{"compound": "defect chalcopyrite MgGa2Se4", "method": "r2SCAN and r2SCAN+rVV10", "refractive indices for light polarised (across c)": 2.409, "refractive indices for light polarised (along c)": 2.474}
{"compound": "orthorhombic Ba2WO5", "space_group": "Pnma, orthorhombic", "method": "DFT (r2SCAN)", "isochoric specific heat at 298 K [J/(g K)]": 0.300}
{"compound": "monoclinic PdSO4", "space_group": "C2/c, monoclinic", "method": "DFT (r2SCAN)", "electron Frohlich coupling": 2.18, "electron polaron binding [meV]": 186, "electron polaron mass [m_e]": 6.0, "mean longitudinal polar phonon [meV]": 83}
{"compound": "monoclinic La4N2Te2Se", "space_group": "C2/m, monoclinic", "method": "r2SCAN with spin–orbit coupling", "remark": "The undoped crystal's own electrons and holes change the coefficient by 10 μV/K or more up to 10¹⁸ per cm³ at 900 K, and the second set's often at heavier doping and lower temperature too. Those values hang on the gap, and on giving electrons and holes the same relaxation time. r2SCAN usually makes a gap too narrow. HSE06 gives these bands a gap of 1.21 eV", "undoped carriers of each sign (600 K) [per cm³]": 1.9e+16, "undoped carriers of each sign (900 K) [per cm³]": 7.2e+17}